We ran r2SCAN meta-GGA on Mg4TeSe3 (Pm-3m) (-2% biaxial strain in the (111) plane) and found that its V/N is 21.4 Å3/atom.